Crystal  Space group  Functional  Enthalpy of formation [eV atom⁻¹]
Rh3Zn2As  P-3m1  PET-OMAD-S (machine-learned potential)  -0.4